Simulation summary

Formula  Case  Theory  Remark  Result
amorphous InGaZnO_x (In/Ga/Zn molar ratio 5/1/3)  40 In atoms, undefected host, quenched structure no. 4  HSE06 on r2SCAN geometries  such values missed their lab check, which had only other elements; a learned potential made the glass  overall mean magnitude of the ¹¹⁵In NMR quadrupolar coupling C_Q 218 MHz; mean abs(C_Q) of ¹¹⁵In (18 sites, In–O CN = 5) 242 MHz; mean abs(C_Q) of ¹¹⁵In (22 sites, In–O CN = 6) 199 MHz
InGaZnO4 quenched into the amorphous state at 3 K ps⁻¹  24 In atoms, undefected host, quenched structure no. 8  LAK on r2SCAN geometries  such values missed their lab check, which had only other elements; a learned potential made the glass  overall mean magnitude of the ¹¹⁵In NMR quadrupolar coupling C_Q 225 MHz; mean abs(C_Q) of ¹¹⁵In (9 sites, In–O CN = 5) 227 MHz; mean abs(C_Q) of ¹¹⁵In (15 sites, In–O CN = 6) 224 MHz
amorphous In-Ga-Zn oxide (In:Ga:Zn = 1:1:2)  18 In atoms, defect-free, quenched sample 1  r2SCAN with semicore states  such values missed their lab check, which had only other elements; a learned potential made the glass  overall mean magnitude of the ¹¹⁵In NMR quadrupolar coupling C_Q 220 MHz; mean abs(C_Q) of ¹¹⁵In (5 sites, In–O CN = 5) 226 MHz; mean abs(C_Q) of ¹¹⁵In (11 sites, In–O CN = 6) 196 MHz
amorphous InGaZnO_x (In/Ga/Zn molar ratio 4/1/1)  48 In atoms, undefected host, quenched structure no. 3  r2SCAN  such values missed their lab check, which had only other elements; a learned potential made the glass  overall mean magnitude of the ¹¹⁵In NMR quadrupolar coupling C_Q 208 MHz; mean abs(C_Q) of ¹¹⁵In (17 sites, In–O CN = 5) 242 MHz; mean abs(C_Q) of ¹¹⁵In (29 sites, In–O CN = 6) 188 MHz